Q: What does AM05 give for Sc2Zn3Ge (R-3m)?
A: The calculated band gap is 0.00 eV.

Q: What does M06-2X give for tetragonal MgC2 (magnesium dicarbide) (P42/mnm) (+0.5% biaxial strain in the (001) plane)?
A: The calculated band gap is 6.57 eV.

Q: What does r2SCAN+D3(BJ) give for Sb4Se2S (R-3m) (at 1.5 GPa)?
A: The calculated band gap is 0.00 eV.

Q: What does QSGW give for Ba2AlTaO6 (Fm-3m) (on the lattice of Sr2AlTaO6)?
A: The calculated band gap is 6.41 eV.

Q: What does r2SCAN50+SOC give for rhombohedral Ba4SSe3 (R-3m) (on the lattice of Pb4SSe3)?
A: The calculated band gap is 4.45 eV.

Q: What does HSE06+D3(BJ) give for trigonal Pt2S2Se4Ti (P3m1) (at 1 GPa)?
A: The calculated band gap is 0.00 eV.

Q: What does DFT-LDA give for monoclinic I6Sr2Zn (C2/m)?
A: The calculated band gap is 1.91 eV.

Q: What does r²SCAN give for half-Heusler lithium zinc arsenide (at 1.5 GPa)?
A: The calculated band gap is 1.36 eV.
In experiments on LiZnAs (F-43m) at ambient pressure, the band gap is 1.51 eV.

Q: What does evGW0@r2SCAN give for Sc2ZnSnO6 (R3) (+1% uniaxial strain along [0001])?
A: The calculated band gap is 5.33 eV.

Task: estimate the HSE result for trigonal CLaN2O2Y (P3m1) (at 15 GPa).
Answer: calculated band gap 5.23 eV

Q: What does SCAN give for tetragonal AlPt2SrTi (I-4m2)?
A: The calculated band gap is 0.00 eV.

Task: estimate the HSE06@PBE result for cubic elpasolite cesium sodium yttrium fluoride.
Answer: calculated band gap 9.36 eV

Task: estimate the DD-RSH-CAM result for hexagonal InRbS4Y2 (P-6m2) (+1% biaxial strain in the (11-20) plane).
Answer: calculated band gap 2.75 eV

Task: estimate the r²SCAN result for monoclinic BiLu2O8Sb (C2).
Answer: calculated band gap 1.49 eV

Q: What does HSE give for tetragonal Ba4CuZn (P4/mmm) (on the lattice of Ba4AgZn)?
A: The calculated band gap is 0.00 eV.

Q: What does HISS give for rhombohedral Ge3SiSn6 (R3m)?
A: The calculated band gap is 0.15 eV.

Task: estimate the HSEsol result for orthorhombic Pd2W (Immm) (+3% biaxial strain in the (001) plane, other dimensions held).
Answer: calculated band gap 0.00 eV

Task: estimate the rSCAN result for tetragonal B4InP4Sb (I-4).
Answer: calculated band gap 1.27 eV

Q: What does vdW-DF-cx give for hexagonal In2RbSe4Tl (P-6m2) (-2% biaxial strain in the (10-10) plane)?
A: The calculated band gap is 0.57 eV.

Q: What does HSE give for monoclinic Ag2Au (C2/m) (-1.5% biaxial strain in the (001) plane)?
A: The calculated band gap is 0.00 eV.

Q: What does HSE give for trigonal BaLa2Se3 (P-3m1) (+2.4% shear strain between [11-20] and [0001])?
A: The calculated band gap is 0.00 eV.

Q: What does HISS give for rhombohedral TeS2 (tellurium disulfide) (R-3m)?
A: The calculated band gap is 0.99 eV.

Task: estimate the HSE12s+SOC result for rhombohedral GeSi7Sn2 (R3m).
Answer: calculated band gap 0.46 eV

Task: estimate the r2SCAN+rVV10 result for trigonal BaBr6NiZn (P312).
Answer: calculated band gap 2.09 eV

Task: estimate the r²SCAN result for tetragonal Co3Ga2V (P4/mmm).
Answer: calculated band gap 0.00 eV

Q: What does HSE give for CaCu2SiAs (I4mm) (on the lattice of CaPd2SiAs)?
A: The calculated band gap is 0.00 eV.

Q: What does r²SCAN give for GeSi2 (I-4m2)?
A: The calculated band gap is 0.74 eV.

Q: What does HSE give for hexagonal Cd5Rb (P6/mmm) (on the lattice of RbAu5)?
A: The calculated band gap is 0.00 eV.

Task: estimate the DSH result for tetragonal Li2O2Sr (I41/amd).
Answer: calculated band gap 6.40 eV

Q: What does HSE give for tetragonal Al4GaNi (P4/mmm) (on the lattice of NiAl4Si)?
A: The calculated band gap is 0.00 eV.

Q: What does DFT-LDA give for tetragonal Cu3NiTi4 (P4mm)?
A: The calculated band gap is 0.00 eV.

Task: estimate the r2SCAN+D3(BJ) result for hexagonal AsCaCdH (P63mc) (+1% uniaxial strain along [11-20]).
Answer: calculated band gap 1.48 eV